formula & space group & case & measured & theory & result \\
\hline
BaWO4 & I41/amd & - & BaWO4 (I41/a): formation enthalpy = -1703 kJ/mol, or -2.942 eV/atom (298 K) & DFT (PBEsol) & formation energy -2.67 eV per atom \\
ordered Ta0.5Nb0.5N & P-6m2 & (11-20) surface, film thickness 5.8 Å & - & DFT-LDA & mean distance to the nearest neighbour 2.089 Å; distance between the film's outermost nuclei 4.190 Å; shortest distance between two atoms 2.025 Å \\